DFT results

an orthorhombic (Pca2_1) ZrO2(001) ferroelectric capacitor with Ru(0001) electrodes at zero bias (8 cation planes thick, hcp Ru strained to fit the film, abrupt single-domain model, polarization counted from cubic fluorite, polarized from bottom to top, with one O moved from the film's outermost layer into the electrode at the top interface, one per 80 Å², neutral cell, planes counted from the interface that the polarization points away from) was studied in r2SCAN+rVV10 (remark: not checked against measurements; the electrode is strained by up to 5.5%), where its band shift ΔE in cation layer 1 (defective minus pristine, Fermi levels aligned) equals -0.06 eV, its band shift ΔE in cation layer 2 (defective minus pristine, Fermi levels aligned) equals -0.10 eV, its band shift ΔE in cation layer 3 (defective minus pristine, Fermi levels aligned) equals -0.14 eV, its band shift ΔE in cation layer 4 (defective minus pristine, Fermi levels aligned) equals -0.18 eV, its band shift ΔE in cation layer 5 (defective minus pristine, Fermi levels aligned) equals -0.23 eV and its band shift ΔE in cation layer 6 (defective minus pristine, Fermi levels aligned) equals -0.28 eV. a wurtzite AlN(0001) slab between two IrAl(110) contacts held at equal potential (8 cation planes thick, CsCl-type IrAl strained to fit the film, abrupt single-domain model, polarized from bottom to top, with one N moved from the film's outermost layer into the electrode at the bottom interface, one per 83 Å², neutral cell, planes counted from the interface that the polarization points away from) was studied in r2SCAN+rVV10 (remark: not checked against measurements; the electrode is strained by up to 5.8%; an electrode reconstructed; the defect may be spread over several sites), where its band shift ΔE in cation layer 1 (defective minus pristine, Fermi levels aligned) equals -0.28 eV, its band shift ΔE in cation layer 2 (defective minus pristine, Fermi levels aligned) equals -0.32 eV, its band shift ΔE in cation layer 3 (defective minus pristine, Fermi levels aligned) equals -0.26 eV, its band shift ΔE in cation layer 4 (defective minus pristine, Fermi levels aligned) equals -0.21 eV, its band shift ΔE in cation layer 5 (defective minus pristine, Fermi levels aligned) equals -0.15 eV and its band shift ΔE in cation layer 6 (defective minus pristine, Fermi levels aligned) equals -0.10 eV. Within r2SCAN+rVV10, a shorted capacitor of wurtzite Al0.67Sc0.33N (0001) between Ti-ended TiN(111) electrodes (8 cation planes thick, ordered alloy with zigzag chains of the rarer cation, rock-salt TiN strained to fit the film, abrupt single-domain model, polarized from bottom to top, with one added H atom in the bottom electrode, one per 55 Å², neutral cell, planes counted from the interface that the polarization points away from) (remark: not checked against measurements; the electrode is strained by up to 5.6%) is found to have a band shift ΔE in cation layer 1 (defective minus pristine, Fermi levels aligned) of -0.02 eV, a band shift ΔE in cation layer 2 (defective minus pristine, Fermi levels aligned) of 0.00 eV, a band shift ΔE in cation layer 3 (defective minus pristine, Fermi levels aligned) of 0.00 eV, a band shift ΔE in cation layer 4 (defective minus pristine, Fermi levels aligned) of 0.00 eV, a band shift ΔE in cation layer 5 (defective minus pristine, Fermi levels aligned) of 0.00 eV and a band shift ΔE in cation layer 6 (defective minus pristine, Fermi levels aligned) of 0.00 eV.